{"formula": "MoCu4Ni3", "sg": "Pmm2", "xc": "PET-OMat-S (machine-learned potential)", "B0 [GPa]": 173}
{"formula": "Zr2Ag2In3Sn", "sg": "Fmmm", "xc": "r2SCAN", "volume per atom [Å^3/atom]": 21}
{"formula": "BaAlSnH", "sg": "P3m1", "case": "neutral tin vacancy, 36-atom host supercell", "xc": "DD-r2SCANH", "remark": "doubtful", "net spin magnetic moment per cell [Bohr magnetons]": 2}
{"formula": "Sc2CoAl3", "sg": "P63/mmc", "case": "(10-10) surface, 9.1 Å film", "xc": "HSE06", "electron work function [eV]": 3.6}
{"formula": "CrAu8", "sg": "I4/mmm", "case": "(110) slab, 12.2 Å slab", "xc": "HSE06", "theoretical E_gap [eV]": 0.0}
{"formula": "sphalerite (ZnS)", "case": "zinc-site cobalt, 1/27 substitution", "xc": "B1WC", "net spin magnetic moment per cell [Bohr magnetons]": 3, "maximum local spin moment [Bohr magnetons]": 2.409}
{"formula": "CaMnC2O6", "sg": "R-3", "case": "Bi substituting for Ca, 1 in 4", "xc": "r2SCAN", "unit-cell parameter a [Å]": 4.896, "unit-cell edge length c [Å]": 16.70, "⟨d⟩ from the doped site to its 6 NNs [Å]": 2.525, "volumetric strain based on volume per atom [%]": 2.946}
{"formula": "tetradymite-type Sb2SeTe2", "sg": "R-3m", "case": "antimony-site molybdenum, 1/14 substitution", "xc": "r2SCAN+rVV10", "unit-cell parameter a [Å]": 4.190, "unit-cell edge length c [Å]": 30.28, "⟨d⟩ from the doped site to its 6 NNs [Å]": 2.751, "volumetric strain based on volume per atom [%]": -0.893}